1. Ga4C3 (R-3m): r2SCAN-L electron effective mass 0.21 m_e
2. PdSe2F (C2221), +2% uniaxial strain along [100]: DFT (PBEsol) (remark: without LO-TO splitting) highest zone-center phonon 316 cm-1